According to r2SCAN meta-GGA, KBa₄Be₄Nb₂O₆(BO₃)₄ICl₂ in P4₂nm has a volume of 14.9 Å³/atom.